Calculated properties

Cs3ICl2 (space group P-3m1) by r²SCAN+rVV10 → distance to the next valence band 0.00 eV
Ba₂CaPt₇B₂ (space group R3̄m, no. 166) by DFT-r2SCAN → reflectance (450 nm) 46 %, reflectance (550 nm) 49 %, reflectance (633 nm) 57 %, reflectance (650 nm) 58 %
Ca3ZnO4 (space group Cmmm) by r²SCAN shifted to the HSE06 gap → onset of direct absorption at 1 per μm 4.74 eV, calculated onset above band gap 0.07 eV, onset of direct absorption at 10 per μm 5.58 eV, direct absorption at 589 nm 0.00 per μm, efficiency of an ideal solar cell 0.5 μm thick by direct absorption 0.0 %
Ba₂PuO₃ (space group Cmc2₁, no. 36) by r²SCAN shifted to the HSE06 gap → refractive index at 589 nm (along a) 2.49, refractive index at 589 nm (along b) 2.39, refractive index at 589 nm (along c) 2.15